DFT-PBEsol predicts that Heusler MnNi2Ge (110) (8.1 Å thin film) has a mean distance to the nearest neighbour of 2.434 Å, a distance between the film's outermost nuclei of 6.367 Å and a shortest distance between two atoms of 2.391 Å.